compound, case, theory, mean Born charge of calcium [e], mean Born charge of hafnium [e], mean Born charge of oxygen [e]
Ca-doped monoclinic HfO2 (P21/c) with Ca on 3.12% of cation sites and charge-compensating vacancies on 1.56% of O sites, "polar-phase (001) in-plane lattice, ε_∥ = -1%, this phase in its lowest-energy epitaxial orientation, single quasirandom Hf31CaO63 supercell", r²SCAN+rVV10, 2.56, 5.11, -2.56